Simulation summary

With transition-state theory on ωB97M-V//r2SCAN+rVV10, we obtain for the reaction O-H* + HfCp(NMe2)3 → O-Hf(C5H5)(NMe2)2* + HNMe2 (HfCp(NMe2)3 = (cyclopentadienyl)tris(dimethylamido)hafnium) at a full inhibitor layer of octylphosphonic acid (bound by OctPO3H2 + OH* → PC8H17O3* + H* + H2O; 5.0 per nm²) on amorphous HfO2 with 6.7 OH per nm² (1.19 nm² cell, gas at 10 Pa) (remark: not checked against measurements; a structure isn't fully relaxed; from a constrained structure, not a true saddle; one patch of a glass that a learned potential made; the final products' energy is unknown; the reference layer relaxed to a lower form; with estimated vibrations) a base-10 logarithm of the per-site net rate in s⁻¹ at 150 °C, assuming no competing reactions of -205.7, a base-10 logarithm of the per-site net rate in s⁻¹ at 250 °C, assuming no competing reactions of -167.7 and a base-10 logarithm of the per-site net rate in s⁻¹ at 350 °C, assuming no competing reactions of -141.9.